We ran CHGNet 0.3.0 (machine-learned potential) on TiNiLa₂O₆ in P4/mmm, No. 123 and found that its Hill-averaged shear modulus G_H is 52.64 GPa, its Young's modulus (Voigt–Reuss–Hill average) is 142.7 GPa, its elastic stiffness coefficient c11 is 296.1 GPa, its elastic stiffness coefficient c12 is 101.9 GPa, its elastic stiffness coefficient c13 is 105.8 GPa and its elastic stiffness coefficient c33 is 261.9 GPa.

When Al₂PAs in P2₁3, No. 198 is calculated with PET-OMAD-S (machine-learned potential), the Hill-averaged shear modulus G_H is 40.77 GPa, the Young's modulus (Voigt–Reuss–Hill average) is 103.3 GPa, the elastic stiffness coefficient c11 is 124.5 GPa, the elastic stiffness coefficient c12 is 48.32 GPa, the elastic stiffness coefficient c44 is 42.65 GPa and the Poisson's ratio (Voigt–Reuss–Hill average) is 0.267.

When Cd₂HgS₂Se in P3m1, No. 156 is calculated with PET-OMat-S (machine-learned potential), the Hill-averaged shear modulus G_H is 16.65 GPa, the Young's modulus (Voigt–Reuss–Hill average) is 44.86 GPa, the elastic stiffness coefficient c11 is 76.39 GPa, the elastic stiffness coefficient c12 is 37.09 GPa, the elastic stiffness coefficient c13 is 33.02 GPa and the elastic stiffness coefficient c33 is 80.80 GPa.

We ran PET-OMat-S (machine-learned potential) on ZnIn2S4 in Aem2 and found that its Hill-averaged shear modulus G_H is 18.68 GPa, its Young's modulus (Voigt–Reuss–Hill average) is 47.09 GPa, its highest phonon frequency at q = 0 for the cell used in the calculation is 322.2 1/cm, its relative energy E_rel (reference: I-4 ordering) is 10.63 meV atom⁻¹, its Poisson's ratio (Voigt–Reuss–Hill average) is 0.260 and its polycrystalline P-wave velocity is 3.786 km s⁻¹.

We ran DFT-LDA on vacancy-ordered double perovskite PbCs₂Cl₆ and found that its Hill-averaged shear modulus G_H is 9.82 GPa, its Young's modulus (Voigt–Reuss–Hill average) is 25.26 GPa, its elastic stiffness coefficient c11 is 28.67 GPa, its elastic stiffness coefficient c12 is 15.16 GPa and its elastic stiffness coefficient c44 is 12.62 GPa.

When ZrSi₄C₅ in I-4, No. 82 is calculated with SevenNet-l3i5 (machine-learned potential), the Hill-averaged shear modulus G_H is 88.80 GPa, the Young's modulus (Voigt–Reuss–Hill average) is 230.0 GPa, the elastic stiffness coefficient c11 is 285.0 GPa, the elastic stiffness coefficient c12 is 126.8 GPa, the elastic stiffness coefficient c13 is 149.8 GPa and the elastic stiffness coefficient c33 is 260.8 GPa.

We ran SevenNet-l3i5 (machine-learned potential) on Cd₂EuNa in P4/mmm, No. 123 and found that its Hill-averaged shear modulus G_H is 8.16 GPa, its Young's modulus (Voigt–Reuss–Hill average) is 20.79 GPa, its elastic stiffness coefficient c11 is 23.99 GPa, its elastic stiffness coefficient c12 is 12.28 GPa, its elastic stiffness coefficient c13 is 10.59 GPa and its elastic stiffness coefficient c33 is 22.85 GPa.

We ran EAM (force field) on ZrCo2 in Fd-3m and found that its Hill-averaged shear modulus G_H is 64.02 GPa, its Young's modulus (Voigt–Reuss–Hill average) is 169.8 GPa, its elastic stiffness coefficient c11 is 228.1 GPa, its elastic stiffness coefficient c12 is 129.6 GPa, its elastic stiffness coefficient c44 is 76.33 GPa and its Poisson's ratio (Voigt–Reuss–Hill average) is 0.326. Experimentally, it has a C11 of 233 GPa.